MACE-MPA-0 (machine-learned potential) gives RuCo3PdSi10 (Imm2) an E_f of -0.4 eV atom⁻¹.
In experiments on MoN (phase not stated), the formation enthalpy is -70 kJ/mol. PBE+D2 predicts that zinc-blende molybdenum mononitride (remark: doubtful: it includes the strain energy of another functional's geometry) has an E_f of -0.2 eV atom⁻¹.